Simulation summary

## Ag2Al2SSe3 (space group C2)
WC results
remark: doubtful
hole eff. mass (directional harmonic avg.): 0.475 m_e

## trigonal Mg₃IrCu₂ (space group P3̄m1, #164), point defect Ni_Cu (site 3 of 3), substituted fraction x = 1/12
MS0 results
remark: doubtful: it includes the strain energy of another functional's geometry
ΔE_sub: 0.09 eV

## trigonal GaAl₃N₂P₂ (space group P3m1, #156), (112̄0) slab, 7.0 Å thick film
HSE06 results
E_vac − E_CBM: 3.47 eV

## Na2CaP2O7 (space group P-1)
optB88-vdW results
calculated maximum gap around the Fermi energy: 4.991 eV
calculated highest occupied to lowest unoccupied eigenvalue gap: 4.991 eV

## tetragonal Ca₃W₂N₆ (space group I4/mmm, #139), (101) slab, 3.8 Å thick film
HISS+SOC results
calculated lowest direct bandgap: 3.440 eV

## FeNb2O6 (space group C2/m), (001) surface, 11.9 Å film
HISS results
ionization energy: 6.07 eV

## orthorhombic KHgC₂N₂I (space group Cmcm, #63), point defect I_Hg⁰, 28 atoms/cell
r2SCAN+rVV10 results
remark: doubtful
total magnetization of the cell: 0.110 μB
largest single-site spin moment (m_max): 0.024 μB

## monoclinic KAuCdS₂ (space group P2/c, #13)
HSE06 results
formation enthalpy: -0.80 eV/atom

## rhombohedral Pd₂Sn₄Sb (space group R3̄m, #166), point defect Vac_Sn⁰ (4-fold site), 28 atoms/cell
HSE06 results
electronic density of states near the Fermi level (within about 0.4 eV): 0.392 states/eV per atom

## tetragonal Ir₃Ni (space group P4/mmm, #123), point defect Pd_Ni, substituted fraction x = 1/8
TM results
remark: doubtful: it includes the strain energy of another functional's geometry
ΔE_sub: 0.56 eV

## Mn₂Hg₅, slab cut parallel to the (100) plane, thickness ~10 Å, Cd replacing the outermost Hg atoms
PBEsol results
vacuum work function: 4.15 eV

## cubic Rh₇Ni (space group Fm3̄m, #225), point defect Cu_Ni, substituted fraction x = 1/4
HSEsol results
electronic density of states near the Fermi level (within about 0.4 eV): 0.782 states/eV per atom
spin polarization near EF: -13.03 %
total magnetization of the cell: 10.5 μB
largest single-site spin moment (m_max): 1.347 μB

## orthorhombic Zr₂N₂O (space group Immm, #71), Zr-site vanadium, 10% V-doped, at a (100) biaxial strain of +3% (ordered structure's axes)
PBEsol+U results
calculated highest occupied to lowest unoccupied eigenvalue gap: 1.353 eV

## BaY₂Ag₃, slab cut parallel to the (110) plane, ≈8-Å-thick layer with the outermost Ba substituted by Sr, indices in the ordered crystal's lattice basis
HSE06 results
calculated bandgap: 0.00 eV

## KLiCu2Cl4 (space group I222), neutral Li-on-Cu antisite, 32-atom cell
HSE12 results
calculated maximum gap around the Fermi energy: 4.269 eV
calculated highest occupied to lowest unoccupied eigenvalue gap: 4.269 eV

## V2Pd5 (space group C2/c), (001) surface, 10.5 Å film
HSE06 results
remark: doubtful
vacuum work function: 4.21 eV